First-principles data

At the r2SCAN and HSE06 level, CrAgTeO6 (Cc) (remark: signs depend on the cell's orientation) shows an e31 coefficient of 0.17 C/m2, an e32 coefficient of -0.20 C/m2, an e33 coefficient of 0.47 C/m2 and an e35 coefficient of 0.23 C/m2.
At the r²SCAN level, CaSbF5 (Cc) (remark: signs depend on the cell's orientation) shows an e31 coefficient of 0.13 C/m2, an e32 coefficient of -0.18 C/m2, an e33 coefficient of 0.37 C/m2 and an e35 coefficient of -0.03 C/m2.
At the r2SCAN+rVV10 and r2SCAN level, BiMgBa2As (Cmc21) (remark: signs depend on the cell's orientation) shows an e15 coefficient of 0.01 C/m2, an e24 coefficient of -0.41 C/m2, an e31 coefficient of 0.16 C/m2, an e32 coefficient of -0.41 C/m2 and an e33 coefficient of 0.14 C/m2.
According to r²SCAN, gamma-eucryptite (AlLiSiO4) (Pc) (remark: signs depend on the cell's orientation) has an e31 coefficient of -0.18 C/m2, an e32 coefficient of -0.11 C/m2, an e33 coefficient of 0.09 C/m2 and an e35 coefficient of 0.00 C/m2.
According to r2SCAN+U and HSE06, MnY3O7 (C2221) (remark: signs depend on the cell's orientation) has an e14 coefficient of -0.08 C/m2, an e25 coefficient of -0.07 C/m2 and an e36 coefficient of -0.17 C/m2.
According to r2SCAN+U and HSE06, CrSnVO6 (P42nm) (remark: signs depend on the cell's orientation) has an e15 coefficient of 0.81 C/m2, an e31 coefficient of 1.04 C/m2 and an e33 coefficient of -0.18 C/m2.
According to r2SCAN and HSE06, RhBaTeO6 (P312) (remark: signs depend on the cell's orientation) has an e14 coefficient of -0.03 C/m2 and an e22 coefficient of -0.21 C/m2.
At the r²SCAN level, LaMoO4Br (Pc) (remark: signs depend on the cell's orientation) shows an e11 coefficient of 0.00 C/m2, an e12 coefficient of -0.01 C/m2, an e13 coefficient of 0.00 C/m2, an e15 coefficient of -0.05 C/m2, an e24 coefficient of -0.02 C/m2 and an e26 coefficient of -0.01 C/m2.